With HSE06, we obtain for the (V_Hf–H_i) defect complex in baddeleyite-type hafnium(IV) oxide (total magnetization (μB): 1 for q = -2, 0 for q = -3) (remark: one charge is never the lowest (negative U); the carrier changes its orbital on the way; one vibration describes it poorly; the host also self-traps holes; from an extrapolated curve; such barriers missed their lab check, and real ones can be far lower) a hole capture barrier Eb (classical, CCD, initial charge state q = -3) of 0.03 eV.
With PBE0-D3(BJ)/SMD//B3LYP-D4, we obtain for the aqueous SiF3-OSiH3 + HF2⁻ reaction (Si–O cleavage, SiO2 cluster model) (microsolvated by 4 extra waters, 1 mol/L etchant, associative route) (remark: this method missed its lab check) an overall free-energy barrier ΔG‡ (25 °C, largest climb from the reactants or any earlier minimum, even an off-pathway one) of 31.2 kJ mol⁻¹ and a log10(k_Eyring/s⁻¹) per bond at 25 °C with 1 mol/L etchant of 7.3.
Calculations on polar orthorhombic (Pca21) ZrO2 with Ga on 6.25% of the cation sites and compensating vacancies on 1.56% of the O sites ((001) film at -1% biaxial strain, one quasi-random Zr30Ga2O63 cell, uniform polarization reversal with oxygen crossing the cation planes, through Pbcm) with r²SCAN+rVV10 yield a volume per cation site at the transition state of 32.72 Å^3 and a calculated VBM–CBM gap (at the transition state) of 3.81 eV.
With HSE06 on r²SCAN geometries, we obtain for an O atom (bonded to 1 In and 3 Zn; 3.69 Å from the defect) at interstitial H (charge -1; as a hydroxyl; nearest metals Zn at 2.2 Å, Zn at 2.4 Å, Zn at 2.5 Å, Zn at 2.5 Å and Zn at 2.6 Å) in amorphous indium-zinc oxide (1:3 In:Zn) (remark: such values missed their lab check; a learned potential made the glass; it may ionize in a larger cell; metals trap two of the electrons, and in HSE06 such forms are almost never as stable as charge +1) an oxygen-17 quadrupolar coupling C_Q of -1.03 MHz.
Calculations on indium metal in I4/mmm (body-centred tetragonal structure, in shear on (011) along [100], other stresses relaxed) with PBEsol (remark: the same calculation in r2SCAN missed its lab check; in r2SCAN the structure is unstable, or nearly so, even before it's strained; so low a stress is rough, and there may be a later peak; the functionals may not fail in the same way; earlier instabilities weren't tested; the crystal gives way abruptly) yield an ideal shear strength (first maximum of the true stress) of 0.14 GPa.
Calculations on the reaction N2O* → NO* + N* on Ir(111) precovered with 7.8 CO per nm² (1.03 nm² cell) with harmonic transition-state theory on optB88-vdW//rev-vdW-DF2 (remark: the same calculation in rev-vdW-DF2 missed its lab check on clean surfaces' barriers; the layer rearranges into a higher form than its reference, and a lower one may exist; the barrier may be too high, as the path starts above the reactants' lowest state) yield a decadic logarithm of the forward rate coefficient in s⁻¹ at 200 °C of 6.9, a decadic logarithm of the forward rate coefficient in s⁻¹ at 300 °C of 8.1 and a decadic logarithm of the forward rate coefficient in s⁻¹ at 400 °C of 8.8.
Calculations on Pd_i in tetragonal germanium(IV) oxide with DD-RSH-CAM (remark: a lower state may be missing; less sure for a partly filled d or f shell; the host's gap may be too wide; this method missed its lab check) yield a (+4/+3) CTL above the VBM of 1.29 eV, a (+4/+3) CTL below the CBM of 3.90 eV, a (+3/+2) CTL above the VBM of 2.54 eV, a (+3/+2) CTL below the CBM of 2.66 eV, a (+2/+1) CTL above the VBM of 3.58 eV and a (+2/+1) CTL below the CBM of 1.62 eV.
Calculations on a Zn atom (bonded to 4 O at 1.98 to 2.04 Å) (the higher in coupling of 2 such) in amorphous indium-zinc oxide (1:2 In:Zn) (undefected host, quenched structure no. 7) with LAK on r²SCAN geometries (remark: such values missed their lab check; a learned potential made the glass) yield a C_Q(⁶⁷Zn) of -9.6 MHz.